Within HISS, V_O with 2 N substituted for 2 adjacent O near the amorphous SiO2/amorphous InGaZnO4 interface (model 2) (1.2 Å deep in a-InGaZnO4, measured from interface 1) (remark: one site in one model; a metastable level in HSE06; the glass itself may hold the carrier; includes a wider rearrangement of the stack; the same calculation in HSE06 missed its lab check) is found to have an Et − Ev (+2/+1), a-InGaZnO4 of 0.72 eV.
Within ωB97X-D3(BJ), the reactant complex of the gas-phase reaction Hf(N(CH3)2)4 + cyclo[NHSiH2NHSiH2] → Hf(NHSiH2NHSiH2N(CH3)2)(N(CH3)2)3 (singlet; second reactant: a molecular model of a silazane ring of two Si; surface modeled: silicon nitride) is found to have a Hirshfeld fragment charge (first reactant) of 0.11 e.
Within PBEsol ΔSCF on r²SCAN+rVV10 geometries, a surface Ru atom (bonded to H, 6 Al and 4 Ru; level with the adsorbate-free surface's top heavy atom) beside reacted SiMe3(NHSiMe3) (split into C5H16NSi2 (on Ru) and CH3 (on Ru)) on clean RuAl(110) slab (areal coverage of 1.00 per square nanometer) (remark: its lab check passed, but had no case like this; other products may be lower) is found to have a Ru 3d5/2 BE shift from the substrate signal of -0.14 eV.
Within r²SCAN+rVV10, Ti-substituted Pca2₁ Hf0.5Zr0.5O2, 12.5% of cation sites ((111) thin film under 0% biaxial strain, one quasirandom Hf14Zr14Ti4O64 supercell) (remark: not checked against measurements) is found to have a lattice parameter a of 5.240 angstrom, a b of 4.991 angstrom and a cell parameter c of 5.036 angstrom.
The reaction [C5H4N]* + Ru(tmm)(CO)3 → [C5H4N]Ru(tmm)(CO)2* + CO (Ru(tmm)(CO)3 = tricarbonyl(trimethylenemethane)ruthenium) at a full inhibitor layer of pyridine (bound by pyridine → C5H4N* + ½ H2; 4.5 per nm²) on TiN (100), bare (surface cell area 1.78 nm², p = 10 Pa) was studied in transition-state theory on optB88-vdW//r²SCAN+rVV10 (remark: not checked against measurements; from a constrained structure, not a true saddle; its electronic state is in doubt; the final products' energy is unknown; with estimated vibrations), where its log10(net TOF / s⁻¹) at 150 °C, without competing reactions equals -77.4, its log10(net TOF / s⁻¹) at 250 °C, without competing reactions equals -63.1 and its log10(net TOF / s⁻¹) at 350 °C, without competing reactions equals -53.3.
Within HSE, wurtzite AlN co-doped with Zn (12.5% of cation sites) and Ti (12.5% of cation sites) (fully relaxed, single Al36Zn6Ti6N48 SQS) is found to have a static dielectric constant perpendicular to c at fixed strain of 9.23 and a static dielectric constant parallel to c at constant strain, ε∥^S of 11.86.
the reaction Mo(PF3)2* → Mo(PF3)* + PF3* on Si-terminated tetragonal MoSi2(112) was studied in RPBE//rev-vdW-DF2 (remark: this method puts whole depositions too far uphill), where its energy of reaction with all species adsorbed separately equals 1.33 eV.
Within LAK + Boltzmann transport with a constant mean free path, LaPdGa6 (P4/mmm) (r2SCAN structure) (remark: the same calculation in r2SCAN missed its lab check; so anisotropic that a polycrystal's value can lie far from the mean) is found to have a single-band carrier concentration at 295 K from the absolute value of the mean RH of 0.830 ×10²² cm⁻³ and a Hall mobility μH at 295 K per nanometer of mean free path of 4.13 cm²/(V s).
a 2-atom Al cluster on the bare α-Al2O3(0001) surface (lowest total energy among the structures sampled, no cluster-surface reaction) was studied in rev-vdW-DF2 (remark: the same calculation in r2SCAN+rVV10 missed its lab check), where its energy released per atom when isolated adatoms aggregate into the cluster (positive if exothermic) equals -0.01 eV, its ΔE for detaching one adatom to infinite separation on the surface equals -0.02 eV, its energy per atom relative to the bulk metal equals 0.73 eV and its per-atom atomization energy of the supported cluster, to free atoms and the bare surface equals 2.61 eV.
Within harmonic transition-state theory on RPBE//rev-vdW-DF2, the reaction Ir(MeCp)* + O* → Ir* + cyclo[C(CH3)(O)CHCHCHCH]* on Ir(111) (remark: the saddle is only one stage's, and another may be higher; a much lower path may exist; DFT didn't follow the whole path) is found to have a log10 of the forward rate constant in site⁻¹ s⁻¹ at 200 °C and unit coverages of -14.9, a log10 of the forward rate constant in site⁻¹ s⁻¹ at 300 °C and unit coverages of -10.3, a log10 of the forward rate constant in site⁻¹ s⁻¹ at 400 °C and unit coverages of -7.0 and a log10 of the reverse reaction rate per site in s⁻¹ at unit coverages and 300 °C of 6.8.
the surface reaction SiO(ads) → O(ads) + Si(ads) on W(110) was studied in harmonic transition-state theory on r²SCAN+rVV10//rev-vdW-DF2 (remark: the same calculation in rev-vdW-DF2 missed its lab check on barriers), where its log10 of the rate constant of the forward reaction in s⁻¹ at 200 °C equals 12.1, its log10 of the rate constant of the forward reaction in s⁻¹ at 300 °C equals 12.3, its log10 of the rate constant of the forward reaction in s⁻¹ at 400 °C equals 12.4, its log10 of the reverse reaction rate per site in s⁻¹ at unit coverages and 300 °C equals 1.5 and its common logarithm of the reaction probability per molecule striking the surface from the gas at 300 °C equals 0.0.
Interstitial Cl in wurtzite BeO (P63mc) was studied in r²SCAN with HSE06 band edges (remark: a lower state may be missing; a charge may not be stable; the carriers may be the host's own), where its most positive stable charge state equals 2 e.
Within ωB97M-V//ωB97X-D3(BJ), the gas-phase dissociation AlMe2Ph⁻ → AlMe2 + Ph⁻ (remark: not checked against measurements) is found to have an energy of dissociation at 0 K of 3.03 eV.
Within scalar-relativistic ωB97M-V, a single gas-phase pair of neutral Sc and In atoms (state: lowest found, energy reference: free atoms) (remark: not checked against measurements) is found to have an interaction potential at an internuclear distance of 1.3 Å of 48.11 eV, an interaction potential at an internuclear distance of 1.4 Å of 33.18 eV, an interaction potential at an internuclear distance of 1.5 Å of 22.80 eV, an interaction potential at an internuclear distance of 1.6 Å of 15.71 eV, an interaction potential at an internuclear distance of 1.8 Å of 7.496 eV and an interaction potential at an internuclear distance of 2 Å of 3.449 eV.
Within ωB97M-V//ωB97X-D3(BJ), the gas-phase dissociative ionization e⁻ + SnMe3Cl → SnMe3 + Cl⁺ + 2 e⁻ (remark: not checked against measurements) is found to have a thermochemical threshold at 0 K of 17.27 eV.
Within HSE, a Cu-for-Ti substitution in rutile titanium dioxide (P42/mnm) (charge 0, spin 3/2, about C1 symmetry, nucleus: Ti with 6 O at 1.81 to 2.14 Å, 3.06 Å from the atom with the most spin) (remark: a lower, rearranged state exists) is found to have a N↑ − N↓ in the atom's Voronoi cell of -0.018 electrons, a s-projected spin magnetization within the atom's PAW sphere of -0.001 electrons, a local p-channel spin population (PAW-sphere projection) of -0.002 electrons and a d contribution to the site's PAW-sphere spin magnetisation of -0.017 electrons.
The B-As pair (B_Si–As_Si) in silicon-I (charge 0, atom: As with 1 B at 2.19 Å and 3 Si at 2.44 Å, part of the defect) was studied in HSE06 ΔSCF on r²SCAN geometries (remark: such values missed their lab check; one k-point can split like atoms by about 0.3 eV), where its As 3d BE shift referenced to the arsenic-on-silicon defect with charge +1 equals -0.38 eV.
Within r²SCAN, the bcc Mo Σ11 (332)[1-10] symmetric tilt grain boundary containing F (area per solute atom of 0.93 nm²) (remark: not checked against measurements) is found to have a surface binding energy of the solute relative to a substitutional site in bulk Mo, negative for binding, at the most stable site on either fracture surface of -5.74 eV.
Within ωB97X-D3(BJ), the MoOCl4···Si(NH2)(OSiH3)3 precursor complex for gas-phase conversion to MoO(NHSi(OSiH3)3)Cl3 and HCl (singlet; second reactant: a molecular model of an amino group on oxide; surface modeled: silicon oxynitride) is found to have an entropy difference ΔS vs. free reactants (298 K, 1 bar) of -200.7 J/(mol K) and a Hirshfeld fragment charge (first reactant) of 0.00 e.
Within DD-PBE0 on HSE06 geometries, a Cu-for-Hf substitution in m-hafnium oxide (charge +1, spin 1, about C1 symmetry, nucleus: Cu with 4 O at 1.80 to 1.84 Å, part of the defect, 1.84 Å from the atom with the most spin) (remark: not checked against measurements; a lower, rearranged state exists; the ground state is unsure) is found to have a ⁶³Cu quadrupole coupling constant CQ of 95.8 MHz.
Within scalar-relativistic Hartree-Fock, a single gas-phase pair of neutral H and Rh atoms (state: lowest found, energy reference: free atoms) (remark: not checked against measurements) is found to have an interaction potential at an internuclear distance of 1.2 Å of 0.667 eV and an interaction potential at an internuclear distance of 1.3 Å of -0.391 eV.
Within PBEsol ΔSCF on HSE06 geometries, a Zn atom (bonded to 4 O at 1.97 to 2.01 Å; 0.3 Å into the amorphous HfO2 from the interface) in a stack of amorphous InGaZn4O7 capped with amorphous HfO2 (remark: atoms' shifts narrowly missed their lab check; one small model of the interface; includes this model's interface dipole) is found to have a Zn 2p binding energy shift relative to the average inside the amorphous InGaZn4O7 of -0.14 eV, an initial-state Zn 2p CLS (vs. a-InGaZn4O7 interior average) of -0.14 eV and a final-state contribution to the Zn 2p core-level shift relative to the mean line inside the amorphous InGaZn4O7 of 0.00 eV.
Ge–O bond cleavage in GeCl2(OH)-OGeH3 (a cluster model of GeO2) by F⁻ in aqueous solution (extra explicit waters: 3, etchant: 1 M, mechanism: associative) was studied in ωB97M-V/SMD//B3LYP-D4 (remark: this method missed its lab check), where its Gibbs free energy of the third intermediate (adduct) relative to the separated reactants at 25 °C equals -0.1 kJ/mol, its Gibbs free energy of the fourth transition state (Ge-O bond cleavage) relative to the separated reactants at 25 °C equals 14.0 kJ/mol and its ΔG(separated reactants → product complex) at 25 °C equals -3.7 kJ/mol.
oxygen vacancy near the a-Al2O3/a-InGaZn4O7 interface (d = 5.0 Å from interface 1 into a-InGaZn4O7, first shell 1 Ga / 3 Zn) was studied in HSE (remark: one site in one model), where its M_tot (spin) for charge state +1 equals 1 Bohr magnetons, its shortest Ga-Zn internuclear distance across the vacancy with the defect in charge state +1 equals 2.65 angstrom and its maximum Hirshfeld spin moment on a single atom (Ga), charge state +1 equals 0.34 Bohr magnetons.
gaseous ZrCp2Me (name: bis(cyclopentadienyl)(methyl)zirconium) was studied in ωB97M-V//ωB97X-D3(BJ) (remark: not checked against measurements; a ground state's spin is unsure), where its electron affinity (adiabatic) equals 0.17 eV and its anion VDE equals 0.22 eV.
the splitting of the silicon model compound Si(SiH3)2F-SiH3 at the Si-Si bond by the OH⁻ anion in water (extra explicit waters: 3, etchant: 1 M, mechanism: associative) was studied in ωB97M-V/SMD//B3LYP-D4 (remark: this method missed its lab check), where its Gibbs free energy of the reactant complex relative to the separated reactants at 25 °C equals 16.3 kJ/mol, its Gibbs free energy at 25 °C of adduct intermediate Int1 referenced to the infinitely separated reactants equals -14.5 kJ/mol, its ΔG(IM2) relative to isolated reactants (bond cleaved, new group on central atom, T = 25 °C) equals 3.8 kJ/mol, its ΔG‡ for H transfer via TS3 measured from the separated reactants at 25 °C equals 5.7 kJ/mol and its ΔG(separated reactants → product complex) at 25 °C equals -107.2 kJ/mol.
Within ωB97X-D3(BJ), gaseous TaF2(NH2)⁺ (doublet, cation of: amidodifluorotantalum) is found to have a Ta partial atomic charge (Hirshfeld) of 1.14 e, a Hirshfeld charge on each F atom of -0.14 e, a Hirshfeld charge of the amido ligand of 0.13 e, a Hirshfeld spin on Ta of 0.99, a spin population (Hirshfeld) of each fluorine atom of 0.01 and a Hirshfeld spin population on the NH2 ligand of -0.01.
Within r²SCAN + T-matrix and Boltzmann transport, an Al-for-Ge substitution in rutile germanium dioxide (1×10²⁰ cm⁻³ of defects in the -1 charge state, neglecting phonon-carrier scattering) (remark: this method missed its lab check on dopants that give free carriers) is found to have an average inverse relaxation time for phonon-defect scattering at 1.5 THz (mass term only) of 0.059 ns⁻¹, an average inverse relaxation time for phonon-defect scattering at 2 THz (mass term only) of 0.18 ns⁻¹, an average inverse relaxation time for phonon-defect scattering at 3 THz (mass term only) of 0.93 ns⁻¹, an average inverse relaxation time for phonon-defect scattering at 4 THz (mass term only) of 3.7 ns⁻¹, an average inverse relaxation time for phonon-defect scattering at 6 THz (mass term only) of 27 ns⁻¹ and an average inverse relaxation time for phonon-defect scattering at 8 THz (mass term only) of 53 ns⁻¹.
gaseous AsH2I (name: iodoarsine) was studied in r²SCAN-D4//ωB97X-D3(BJ) (remark: not checked against measurements; probably a little low, as the bonds to iodine come out too short), where its electron affinity at the fixed neutral geometry equals 0.38 eV and its anion VDE equals 2.25 eV.
a single gas-phase pair of neutral Cu and Mo atoms (lowest-lying state found, central collision (b = 0), energy in the centre-of-mass frame) was studied in scalar-relativistic MP2 (remark: not checked against measurements), where its internuclear separation at closest approach for E = 1 eV equals 1.882 angstrom, its internuclear separation at closest approach for E = 300 eV equals 0.813 angstrom, its internuclear separation at closest approach for E = 1000 eV equals 0.606 angstrom and its internuclear separation at closest approach for E = 3000 eV equals 0.4285 angstrom.
a freestanding Hf0.5Zr0.5O2 membrane with (100) faces and 6 cation layers, derived from the antipolar orthorhombic Pbca polymorph (indices in the a, b, c = 10.0, 5.2, 5.1 Å setting, Hf/Zr alternating plane by plane, after adsorption of 1 H2O per side per 27 Å² cell) was studied in LDA on r²SCAN+rVV10 geometries (remark: not checked against measurements), where its energy above the monoclinic bulk (space group P21/c), with H2O referenced to the free molecule at 0 K equals 221.6 meV per cation and its bulk energy difference ΔE, parent phase minus monoclinic (P21/c) phase equals 26.8 meV per cation.
An O vacancy (charge +1; the missing O was bonded to 4 In; nearest metals In at 1.9 Å, In at 2.1 Å, In at 2.3 Å, In at 2.8 Å and Zn at 3.8 Å) in amorphous In-Ga-Zn-O (In:Ga:Zn = 3:1:1) was studied in HSE06 on r²SCAN geometries (remark: not checked against measurements; a learned potential made the glass; the structure isn't a minimum in HSE06; this form is never the stable one in HSE06), where its rms width of the whole ESR spectrum from In, Ga and H hyperfine coupling equals 239.5 mT, its overall ESR hyperfine broadening from In, Ga and H nuclei (standard deviation σ, single dominant nucleus excluded) equals 98.7 mT and its participation ratio (PR) of the spin density as a fraction of a roughly 170-atom cell equals 0.054.